{"formula": "zincite (zinc oxide)", "case": "complex formed by zinc-site copper and a zinc vacancy, charge -2, spin 1/2, about Cs symmetry, nucleus: Cu with 4 O at 1.82 to 2.08 Å, part of the defect and with the most spin", "xc": "r2SCAN on HSE06 geometries", "remark": "transition-metal guests' couplings missed their lab check; much of the isotropic part may be the PAW potential's error; the orbital term is left out, and may be large", "isotropic hyperfine coupling constant a_iso for ⁶³Cu [MHz]": 68.5}
{"formula": "InGaZnO4 in the amorphous state", "case": "Zn atom (bonded to 4 O; 4.00 Å from the defect) at an O vacancy (charge 0; the missing O was bonded to 1 In, 1 Ga and 2 Zn; nearest metals In at 1.7 Å, Zn at 1.9 Å, Zn at 2.1 Å, Ga at 2.6 Å and In at 3.3 Å)", "xc": "DFT (r2SCAN)", "remark": "not checked against measurements; a learned potential made the glass; with the core hole its sign may differ", "initial-state Zn 1s core-level binding energy shift relative to the Zn average in the defect-free film [eV]": -0.03, "initial-state Zn 1s core-level shift (CLS) from the same atom's binding energy in the pristine structure [eV]": 0.11}
{"formula": "CHCCHC* → 2 CHC* on Cu(111)", "xc": "harmonic transition-state theory on RPBE//rev-vdW-DF2", "log10 of the forward rate constant in s⁻¹ at 200 °C": 3.5, "log10 of the forward rate constant in s⁻¹ at 300 °C": 5.3, "log10 of the forward rate constant in s⁻¹ at 400 °C": 6.6, "common logarithm of the rate constant of the back reaction in s⁻¹ per site, at 300 °C and unit coverages": 6.8}
{"formula": "β-Si3N4(0001) bearing 6.0 NH2 groups and 6.0 NH groups per nm²", "case": "reaction N-SiH(NMe2)2* + H → N-SiH(NMe2)(NMeCH2)* + H2 (hydrogen abstraction by a radical; following N-H* + SiH(NMe2)3 → N-SiH(NMe2)2* + HNMe2; the grafted Si is bonded to one NH of the surface), 1.50 nm² simulation cell", "xc": "ωB97M-V//r2SCAN+rVV10 with a CCSD(T) cluster correction", "remark": "not checked against measurements", "transition-state energy relative to the adsorbed state [eV]": 0.08, "transition-state energy relative to the separated reactants [eV]": 0.24, "E_a,rev (from adsorbed products) [eV]": 0.75, "overall reaction barrier, maximum energy rise from any state to a subsequent state, including product desorption [eV]": 0.24}